Computed values

1. NaBiHf2O6 (R3): HSE06+BSE refractive index at 589 nm with excitons 2.335
2. Zn2GeO4 (Cmc21): HSE06+BSE refractive index at 589 nm with excitons 2.079; vs observed: Zn2GeO4 (R-3): refractive index 1.769 (at 589 nm, middle principal value)
3. strontium actinium gallium oxide (SrAcGaO₄) (I4mm, #107): HSE06+BSE refractive index at 589 nm with excitons 2.153
4. aluminum gallium oxide (Al₃GaO₆) (Pc, #7), -2% uniaxial strain along [010]: HSE06+BSE refractive index at 589 nm with excitons 1.915
5. Zn₂Hf₂SO₅ (P1, #1): HSE06+BSE refractive index at 589 nm with excitons 2.315
6. yttrium bismuth oxide (Y₃BiO₇) (Cmcm, #63): G0W0+BSE refractive index at 589 nm with excitons 2.079
7. CaAl2O4 (P21/m), -1.6% biaxial strain in the (001) plane: HSE06+BSE refractive index at 589 nm with excitons 1.834; vs observed: unstrained CaAl2O4 (P21/c): refractive index 1.643 (at 589 nm)
8. SnSi₃O₈ (Cmmm, #65), on the lattice of GeSi3O8: HSE06+BSE refractive index at 589 nm with excitons 1.804
9. barium magnesium oxide (BaMg₂O₃) (Immm, #71): G0W0+BSE refractive index at 589 nm with excitons 1.979
10. calcium strontium oxide (Ca₂SrO₃) (P-3m1, #164): HSE06+BSE refractive index at 589 nm with excitons 1.983
11. rubidium sodium magnesium selenide (RbNaMgSe₂) (I-4m2, #119), on the lattice of RbNaCdSe2: HSE06+BSE refractive index at 589 nm with excitons 2.408
12. beryllium zinc telluride (BeZnTe₂) (P-4m2, #115): HSE06+BSE refractive index at 589 nm with excitons 3.156